C on Hf's site near the interface of monoclinic HfO2(001) on amorphous SiO2, 0.4 Å into the monoclinic HfO2 from interface 2, at a site bonded to 7 O; HISS (remark: one site in one model; a metastable level in HSE06; includes a wider rearrangement of the stack; its depth differs with its charge; the same calculation in HSE06 missed its lab check); transition level above valence band of monoclinic HfO2 (-1/-2) 4.29 eV